formula, space group, system, theory, remark, result
HfSnSiGeO8, I-4m2, "neutral O vacancy (3-fold site), 24-atom cell, from the pure elements", DFT-PBE, doubtful: it includes the strain energy of another functional's geometry, E_f 2.86 eV
Tl2VCS, P-6m2, -, HSEsol, -, calculated electronic band gap 0.00 eV
LaCeMg2, Fm-3m, -, DFT (LDA), -, average DOS within approximately ±0.2 eV of the Fermi level 3.556 states/eV per atom; ⟨v_F⟩ 0.890 10⁵ m/s; spin polarisation of the electronic states near the Fermi level 66.48 %; max. atomic spin moment m_s 0.738 Bohr magnetons
CdCl2-type cobalt dichloride, -, "atomically thin sheet, 3 layers", rVV10, -, electron affinity 6.08 eV
BiSbTe3, R3m, "atomically thin sheet, 2 layers", r2SCAN+D3(BJ), doubtful, VBM depth below vacuum 4.86 eV
Ru3AlSc2, P-3m1, -, WC, doubtful: it includes the strain energy of another functional's geometry, ΔH_mix relative to ScRu (Pm-3m) and AlRu (Pm-3m) 12.88 meV/atom
IrRhO4(010) slab, Cmmm, 12.9 Å film, PW91, doubtful: it includes the strain energy of another functional's geometry, surface energy per unit area 1.22 J/m2
CsCl-type MoTa, -, -, optB88-vdW, -, cell volume per atom 16.8 A^3/atom
Zn2Pb6Se3Te5, Amm2, -, DFT-PBEsol, -, density 7.919 g/cc; average distance from each atom to its closest neighbor 2.898 Å; lattice parameter a 4.334 Å; lattice constant b 8.838 Å; lattice parameter c 24.62 Å; mean Zn–neighbor distance (6 nearest neighbors) 3.027 Å
Rb2LiRhCl6, P-3m1, "(10-10) surface, 11.9 Å film", DFT-PBEsol, -, surface energy per unit area 0.11 J/m2
Ti2HfCN2, Imm2, "(010) surface, 8.7 Å film", DFT (r2SCAN), -, work function φ 2.90 eV
Ta2GaAlSr4O12, P4/m, -, HSE06@PBE, -, calculated electronic band gap 4.86 eV
RuTiGe2O8, Imm2, -, DFT (r2SCAN), doubtful: it includes the strain energy of another functional's geometry, ΔH_mix relative to TiRu3O8 (Immm) and TiGe3O8 (Immm) -4.185 meV/atom
ThCr2Si2-type Pd2BaAs2(100) slab, I4/mmm, 4.5 Å film, PW91, -, work function φ 3.15 eV
W2SSe3, P3m1, "neutral Se vacancy (site 1 of 3), 24-atom cell", hybrid DFT (HSE06), -, calculated largest energy gap near the Fermi level 1.086 eV; calculated E_gap (HOMO-LUMO) 1.086 eV
NbWO4(010) slab, Cmmm, 3.5 Å film, DFT-PBE, -, average DOS within approximately ±0.2 eV of the Fermi level 0.628 states/eV per atom
TaMoS2Se2, P-6m2, "Sb substituting for Mo, 1 in 4", PBE+D3(BJ), doubtful, average DOS within approximately ±0.4 eV of the Fermi level 0.527 states/eV per atom
Al2Ga3ScN6, Cm, -, DFT-PBEsol, -, hole conductivity effective mass (directional harmonic mean) 1.524 m0
BiSb3Te6, Cm, "atomically thin sheet, 1 layer", PBE+D3(BJ), -, average distance from each atom to its closest neighbor 3.020 Å; vertical distance between the top and bottom atoms 7.475 Å; lattice parameter a 4.264 Å; lattice constant b 7.396 Å
lautite (CuAsS), Pnma, "(010) facet, 3.8 Å film", MACE-MPA-0 (machine-learned potential), -, surface energy per unit area 0.28 J/m2
ZrNI (zirconium nitride iodide), R-3m, "neutral V_Zr, 24-atom cell, from the pure elements", DFT (r2SCAN), doubtful: it includes the strain energy of another functional's geometry, E_f 10.28 eV
NbMo3S3Se5, Pm, -, DFT (LDA), -, cell volume per atom 19.1 A^3/atom
WTa(100) slab, Cmmm, 9.6 Å film, DFT (r2SCAN), -, work function φ 3.96 eV
Ti2LiO4, I41/amd, -, GFN1-xTB (tight binding), -, average DOS within approximately ±0.4 eV of the Fermi level 0.502 states/eV per atom